Simulation summary

WNi4 in I4/m / r²SCAN / mass per unit volume: 12.24 g/cm3 / energy relative to competing phases: -7 meV/atom / cohesive energy of the solid: 5.38 eV per atom / density of states at the Fermi level: 0.87 per eV per atom